DFT results

Crystal  Space group  Case  Functional  ML-potential V_Na hopping barrier E_mig for the easiest percolating pathway [eV]
Na6TeO6  R-3  ion: Na, by: vacancy, directions: 1  a learned potential (on structures that it relaxed and DFT didn't)  0.38